Computed values

HSE06 predicts that the (010) face of Mg2 Ni1 Rh1 Sb2 in Ibam (6.2 Å thick film) (remark: doubtful: it includes the strain energy of another functional's geometry) has a surface energy γ of 0.7 J m-2.
r2SCAN+SOC predicts that the (0001) face of Cu1 Pd3 in P63/mmc (8.9 Å thick film) has a surface energy γ of 1.5 J m-2.
r2SCAN gives the (100) face of ordered Zr0.75Ti0.25N in I4/mmm (4.5 Å thick film) a surface energy γ of 1.5 J m-2.
PBEsol predicts that the (110) face of Ru1 Ti5 in P4/mmm (4.3 Å thick film) has a surface energy γ of 1.9 J m-2.
MS-B86bl predicts that the (11-20) face of Bi1 Ca2 Sb1 in R3m (9.8 Å thick film) (remark: doubtful: it includes the strain energy of another functional's geometry) has a surface energy γ of 0.6 J m-2.
r2SCAN predicts that the (101) face of Co4 Mn1 in I4/m (8.7 Å thick film) has a surface energy γ of 2.7 J m-2.
HISS predicts that the (100) face of Ga1 Ir1 Sc1 in Pnma (9.5 Å thick film) (remark: doubtful: it includes the strain energy of another functional's geometry) has a surface energy γ of 1.7 J m-2.
HISS predicts that the (100) surface of beta-RbCrCl3 in C2/m (12.0 Å film) (remark: not the ground state; doubtful: it includes the strain energy of another functional's geometry) has a surface energy γ of 0.1 J m-2.